First-principles data

With r²SCAN+rVV10, we obtain for Ca2Cu3Zn2 (space group Cmcm) a theoretical energy band gap of 0.00 eV. With r2SCAN meta-GGA, we obtain for the (021) surface of Mg5Al2 (space group Ibam) a workfunction of 3.92 eV. Calculations on Lu2Be2SiO7 (space group P-421m) with G₀W₀@r²SCAN yield a theoretical G₀W₀ quasiparticle band gap of 7.80 eV. Calculations on ordered Mg0.25Cd0.75S (space group P-4m2) with r2SCAN meta-GGA yield a density ρ of 4.13 g/cm³, an energy relative to the most stable decomposition products of 10 meV/atom and a cohesive energy per atom of 3.10 eV atom⁻¹. With r2SCAN meta-GGA, we obtain for Ca1 P1 Pt3 (space group P4/nmm) an E_f of -0.97 eV atom⁻¹. Calculations on Ca2Cu3 (space group Cmcm) with r2SCAN meta-GGA yield a B0 of 48 GPa. With r²SCAN+rVV10, we obtain for Ge1 K2 Se3 (space group P-1) an average volume per atom of 30.7 A^3/atom. With r2SCAN meta-GGA, we obtain for Cu1 N32 Ta15 Zn8 (space group C2) a net spin moment of 0.00 μB/atom.